Simulation summary

ordered Ba0.5Sr0.5O (P-3m1) (2 + 2 superlattice) was studied in PET-OMAD-S (machine-learned potential), where its K0 equals 78 GPa. Within PET-OMat-S (machine-learned potential), HfZrCuAgSn4 (Pmm2) (1 + 1 superlattice) is found to have a K0 of 88 GPa. ScCu2Al3 (P6/mmm) was studied in PET-OMAD-S (machine-learned potential), where its K0 equals 103 GPa. Within MACE-MPA-0 (machine-learned potential), SrSbO2Br (P2_1/m) is found to have a K0 of 35 GPa. Ba2CPNI2 (Cm) was studied in PET-OMat-S (machine-learned potential), where its K0 equals 21 GPa. Within MACE-MPA-0 (machine-learned potential), MgNbFeCo (P4/mmm) (2 + 2 superlattice) is found to have a K0 of 160 GPa. Within PET-MAD-S 1.6 (machine-learned potential), LaCuAuGaGe (P-4m2) (2 + 2 superlattice) is found to have a K0 of 90 GPa. wurtzite GaAs was studied in MACE-MPA-0+D3(BJ) (machine-learned potential), where its K0 equals 76 GPa. Measurements on GaAs (cubic, F-43m) find a bulk modulus of 75 GPa.